Computed values

| compound | symmetry | system | theory | nuclear quadrupole coupling constant (NQCC) of gallium-69 [MHz] | ∫(ρ↑ − ρ↓) dV over the atom's Voronoi cell [electrons] |
|---|---|---|---|---|---|
| wurtzite GaN | P63mc | B on Ga's site next to B on Ga's site, charge +1, spin 1/2, about C1 symmetry, nucleus: Ga with 4 N at 1.93 to 1.99 Å, 4.36 Å from the atom with the most spin | PBEsol on HSE06 geometries | 9.61 | 0.016 |